Q: What does rev-vdW-DF2 give for the band of the O-H stretch of OH bonded to Si (one mode per cell) at the reacting site before the step O-MoOCl3* + H → O-MoOCl2* + HCl (earlier: MoOCl4 binds at O-H and loses Cl as HCl) on hydroxylated α-cristobalite SiO2(101) (single silanols, 4.9 OH/nm²) (1.6 nm² cell) (remark: such values missed their lab check in r2SCAN+rVV10)?
A: The harmonic normal-mode frequency is 3677 cm⁻¹.

Task: estimate the rev-vdW-DF2//r2SCAN+rVV10 result for the reaction Mg* + 2 F* + Zn(C2H5)2(g) → Mg vacancy + MgF(C2H5)(g) + ZnF(C2H5)(g) at a top Mg atom (originally bonded to 5 F) on MgF2 (110) (1.58 nm² cell) (remark: r2SCAN+rVV10 missed its lab check on which materials etch).
Answer: net reaction energy per atom removed 6.26 eV

Task: estimate the HSE06 + one-dimensional multiphonon theory result for an indium monovacancy neighboring an oxygen monovacancy in bixbyite In2O3 [Ia-3] (on the In site with 6 O neighbours at a mean 2.19 Å, net spin 1 μB at charge +2 and 0 μB at charge +1) (remark: one charge is never the lowest (negative U); a lower electronic state was found; the host also self-traps holes; from an extrapolated curve; the repulsion is overstated; such values missed their lab check badly, and real capture can be far faster).
Answer: σp(T = 300 K) for direct multiphonon capture of a hole at a defect of charge +1 5.6e-21 cm², σp(T = 150 K) for direct multiphonon capture of a hole at a defect of charge +1 1.3e-22 cm², σp(T = 450 K) for direct multiphonon capture of a hole at a defect of charge +1 3.2e-20 cm², Cp (300 K, direct multiphonon capture, defect charge q = +1 before capture) 2.9e-14 cm³/s and Ea(σp) near 300 K, q = +1 before capture 0.12 eV

Task: estimate the harmonic transition-state theory on optB88-vdW//rev-vdW-DF2 result for the decomposition of SiFI3* into SiI3* and F* over Ni/Si-terminated NiSi(010) (lattice constants ordered b < a < c) (remark: the same calculation in rev-vdW-DF2 missed its lab check on barriers; an adsorbate has partly split; it probably has a faster way to split; only an estimate, as no saddle converged; a reactant or product has no intact minimum).
Answer: log10 of the reverse rate coefficient in s⁻¹ per surface site at 300 °C, for unit coverages of the reacting species -0.2